DFT results

amorphous hydrogenated silicon-rich nitride (SiN:H) with 13 atomic percent hydrogen (simulation cell Si₅₂N₅₆H₁₆), reaction Si-H + HBr → Si-Br + H2 of one molecule with one Si-H bond, at one 1.5 Å bond picked for a low transition state and for a low product, with the attacked Si bonded to 1 H, 2 N and 1 Si, and the leaving H to 1 Si / r²SCAN+rVV10 (remark: not checked against measurements; the glass is a bond-switching model) / energy of the pre-reaction complex relative to the gas-phase molecule and the bare glass -0.32 eV
Q³ α-cristobalite SiO₂(101) surface (4.9 SiOH nm⁻²), band of the antisymmetric Ru-C stretch of CH bonded to two C and Ru (one mode per cell) at the reacting site after the step O-H* + Ru(EtCp)(dmpd) → O-Ru(EtCp)* + Hdmpd (dmpd = 2,4-dimethylpentadienyl), A_cell = 1.6 nm² / PBEsol (remark: such values missed their lab check in r2SCAN+rVV10; the product may have lower forms) / harmonic frequency 491 cm^-1